Calculated properties

Compound & Space group & Case & Theory & Remark & Surface formation energy [J m-2] \\
\hline
hexagonal AcGe3 & P63/mmc & (10-12) surface plane & r2SCAN meta-GGA & - & 0.5 \\
La2Th & P6/mmm & (21-30) surface & r2SCAN+rVV10 & perhaps lowered by a distortion & 1.1 \\
tetragonal CuAgAl & P4/nmm & (1 1 0) surface plane & r2SCAN meta-GGA & - & 1.0 \\
tetragonal BaFe2As2 & I4/mmm & (1 0 3) surface plane & r2SCAN meta-GGA & - & 0.7 \\
RbKPbSnBr2Cl4 & P-1 & (10-1) surface & r2SCAN+rVV10 & - & 0.3 \\
monoclinic Mn3(PO4)2 & P21/c & (1 0 -2) surface plane & r2SCAN meta-GGA & - & 0.6 \\
orthorhombic OsPt2 & Immm & (0 5 1) surface plane & r2SCAN meta-GGA & - & 2.1 \\
Fe2CoPt & P4/mmm & (001) surface & r2SCAN meta-GGA & - & 2.4 \\
hexagonal La2Lu3YMoSb2 & P-6m2 & (11-20) surface plane & r2SCAN meta-GGA & - & 0.9 \\
monoclinic Tl6Cd2Br3Cl7 & Pm & (1 0 0) surface plane & r2SCAN+rVV10 & - & 0.3 \\
RbYTe4 & P4/nbm & (110) surface & r2SCAN+rVV10 & - & 0.5 \\
tetragonal CuGaPb2 & I4/mcm & (0 0 1) surface plane & r2SCAN meta-GGA & - & 0.2 \\
orthorhombic Hf3Ir2CuInSb2 & Imm2 & (1 3 2) surface plane & GGA-PBEsol & may be polar & 1.9 \\
hexagonal Cr3Nb9S16 & P-6 & (10-11) surface plane & r2SCAN meta-GGA & - & 0.8 \\
orthorhombic Ba2PtH4 & Pbcm & (1 1 1) surface plane & r2SCAN meta-GGA & - & 0.5 \\
monoclinic Zn2Sn2AsP3 & C2 & (3 1 0) surface plane & r2SCAN meta-GGA & may be polar & 0.9 \\
orthorhombic CrCoB & Pnma & (2 0 1) surface plane & r2SCAN meta-GGA & - & 2.9 \\
hexagonal Zr5Bi3 & P63/mcm & (0001) surface plane & r2SCAN+rVV10 & - & 1.2 \\
Ba4Mg2Cd2SbAs3F4 & Cmm2 & (112) surface & r2SCAN meta-GGA & - & 0.6 \\
monoclinic La2AcWO6Cl3 & P21/m & (1 0 0) surface plane & r2SCAN+rVV10 & - & 0.7 \\
orthorhombic SnS2 & Pnma & (1 0 1) surface plane & r2SCAN+rVV10 & - & 0.2 \\
tetragonal K3Cr2V2F13 & I4/mmm & (1 1 0) surface plane & r2SCAN meta-GGA & - & 0.4 \\
BaLa5Sb6 & C2/m & (131) surface & r2SCAN meta-GGA & - & 0.5 \\
Na2LaNdTe4 & Cm & (001) surface & r2SCAN meta-GGA & - & 0.4 \\